[DFT-r2SCAN] AlGa3O6 in R3, tin substitutional on aluminum, substitution level 1/4 (remark: doubtful: it includes the strain energy of another functional's geometry): energy of substitution = 6.50 eV